According to HSE06-D3(BJ)//r²SCAN+rVV10 with a ωB97M-V cluster correction, the reaction GaCH3(g) + H* → GaH(CH3)* (insertion in a surface bond) at a surface Si atom on H-Si(110) surface (computational cell spanning 1.25 nm^2) (remark: not checked against measurements) has a reactant adsorption energy (negative if bound) of -0.40 eV and an E_rxn of the product vs. separated reactants of -1.16 eV.